Task: estimate the optB88-vdW//rev-vdW-DF2 result for MoCl5* → MoCl4* + Cl* on Mo(110) precovered with 14.3 Al/nm² (A = 1.12 nm²) (remark: the same calculation in rev-vdW-DF2 missed its lab check on clean surfaces' barriers; the clean surface's value is doubtful).
Answer: transition-state energy relative to that on the clean surface, both referenced to the gas phase 2.04 eV

Q: What does rev-vdW-DF2 give for the reaction Rh(acac)(CO)2* → Rh(CO)2* + acac* on Rh(211) precovered with 1.7 acac per nm² (1.78 nm² cell, acac: acetylacetonate) (remark: this method missed its lab check on clean surfaces' barriers; it binds differently on the clean surface)?
A: The transition-state energy relative to that on the clean surface, both referenced to the gas phase is 1.21 eV.

Q: What does optB88-vdW//rev-vdW-DF2 give for the reaction HCOOH* + F* → HCOO* + HF* on Ir(211) precovered with 12.8 F per nm² (A = 1.09 nm²) (remark: the same calculation in rev-vdW-DF2 missed its lab check on clean surfaces' barriers; the layer rearranges into a higher form than its reference, and a lower one may exist; it binds differently on the clean surface; the clean surface's value is doubtful)?
A: The transition-state energy relative to that on the clean surface, both referenced to the gas phase is 1.78 eV.

Q: What does r²SCAN+rVV10//rev-vdW-DF2 give for the HCOOH* → HCOO* + H* step on the (0001) facet of Ru precovered with 1.3 hfac per nm² (1.59 nm² cell, hfac: hexafluoroacetylacetonate) (remark: the same calculation in rev-vdW-DF2 missed its lab check on clean surfaces' barriers; the clean surface's cell may differ in width)?
A: The transition-state energy relative to that on the clean surface, both referenced to the gas phase is -0.08 eV.